Within PET-OMat-S (machine-learned potential), Mo4Re in C2/m (+0.5% biaxial strain in the (001) plane) is found to have a strain energy of 0.994 meV/atom and a half-trace of the in-plane stress tensor (compression negative) of 2.029 GPa.

GeSi₃O₈ in P3 (-4.5% [11̄00] uniaxial strain, lateral dimensions fixed) was studied in PBEsol, where its electron band mass equals 0.62 m_0.